According to rev-vdW-DF2, the band of the Si-O stretch of OH bonded to Si and Zn (one mode per cell) at the reacting site before the step Zn-O-H* + Hf(NMe2)4 → Zn-O-Hf(NMe2)3* + HNMe2 (earlier: ZnMe2 binds at O-H and loses Me as CH4, then H2O replaces the grafted group's Me with OH, releasing CH4) on (101)-oriented alpha-cristobalite SiO2 with 4.9 Q3 Si-OH surface sites per nm² (cell area 1.6 nm²) (remark: such values missed their lab check in r2SCAN+rVV10) has a harmonic wavenumber of 833 cm-1.